Within PET-OMat-S (machine-learned potential), Cr4Mg (I4/m) is found to have a bulk modulus B0 of 149 GPa.
FePtPdMn (No. 119) was studied in SevenNet-l3i5 (machine-learned potential) (remark: not the ground state), where its bulk modulus B0 equals 201 GPa.
Within SevenNet-0 (machine-learned potential), SrPtSb (P63/mmc) is found to have a bulk modulus B0 of 65 GPa.
Co4Pd5 (No. 139) was studied in EAM (force field), where its bulk modulus B0 equals 195 GPa.
Within PBEsol, Mo5Pt4Mn (P4/mmm) is found to have a bulk modulus B0 of 297 GPa.
Within r2SCAN, Na2NbVS4 (No. 187) is found to have a bulk modulus B0 of 82 GPa.
anticotunnite Li2S was studied in PBEsol+D3, where its bulk modulus B0 equals 48 GPa. As measured, it has a bulk modulus of 137 GPa (anti-PbCl2 type).
Within PBEsol, MnCoZn2 (No. 139) (at 3 GPa) is found to have a bulk modulus B0 of 161 GPa.